Computed values

cubic Mg₆Si₂NF [Fm3̄m, cubic] / BLYP / volume 17 Å³ per atom
tetragonal CaSr₃Pd [I4mm, tetragonal] / r2SCAN meta-GGA / volume 44 Å³ per atom
BaNbP2 [R-3m] / OFR2 / volume 22 Å³ per atom
C6H18Cr2N12 [R-3], at 1 GPa / r2SCAN+rVV10 / volume 10 Å³ per atom